Density: theory against experiment

CrSBr (Pmmn): calculated: rev-vdW-DF2 4.116 g/cm³; DFT-r2SCAN 3.86 g/cm³; DFT-PBE 3.52 g/cm³; r2SCAN+rVV10 4.09 g/cm³; rVV10 4.029 g/cm³ | expt.: 4.148 g/cm³ (single crystal, 100 K, X-ray density, single-crystal X-ray diffraction); 4.099 g/cm³ (single crystal, 294 K, X-ray density, single-crystal X-ray diffraction)
Cd(NO3)2·4H2O (Fdd2): calculated: r2SCAN+rVV10 2.69 g/cm³ | expt.: 2.455 g/cm³ (orthorhombic); 2.46 g/cm³; 2.45 g/cm³
Sr(NO3)2 (Pa-3): calculated: DFT-HSE06 2.91 g/cm³; DFT-PBEsol 3.02 g/cm³; DFT-r2SCAN 3 g/cm³; r2SCAN+rVV10 3.08 g/cm³ | expt.: 2.99 g/cm³ (cubic, single crystal, 298 K); 2.986 g/cm³
spinel CdAl2Se4: calculated: DFT-PBEsol 5.051 g/cm³; DFT-r2SCAN 4.99 g/cm³; DFT-PBE 4.861 g/cm³; DFT (LDA) 5.173 g/cm³; DFT-HSE06 5.01 g/cm³; r2SCAN+rVV10 5.05 g/cm³ | expt.: 5.13 g/cm³ (spinel, high-pressure phase, made at 4.5 GPa and 400 C, X-ray density)
Ta3B4 (Immm): calculated: DFT-PBE 13.34 g/cm³; DFT-r2SCAN 13.49 g/cm³; DFT-PBEsol 13.61 g/cm³ | expt.: 13.69 g/cm³ (D7b, X-ray density); 13.6 g/cm³ (Nb3B4 type, X-ray); 13.5 g/cm³ (D7b, orthorhombic)
TlPd3O4 (Fm-3m): calculated: r2SCAN+rVV10 8.86 g/cm³; DFT-PBE 8.5 g/cm³; DFT-r2SCAN 8.77 g/cm³ | expt.: 8.83 g/cm³ (cubic, calculated from lattice constant, X-ray density); 8.74 g/cm³ (cubic)
BaHgGeSe4 (Ama2): calculated: DFT-PBE 5.47 g/cm³; DFT-r2SCAN 5.609 g/cm³; r2SCAN+rVV10 5.77 g/cm³ | expt.: 5.812 g/cm³ (orthorhombic, 153 K, X-ray density)
NaClO4·H2O (C2/c): calculated: DFT-r2SCAN 2.15 g/cm³; r2SCAN+rVV10 2.18 g/cm³ | expt.: 2.02 g/cm³ (given as specific gravity); 2 g/cm³